Computed values

WC run on rutile hafnium dioxide, -1% [100] uniaxial strain finished: computed band gap = 3.85 eV; vs measured: unstrained HfO2 (phase not stated): band gap = 5.9 eV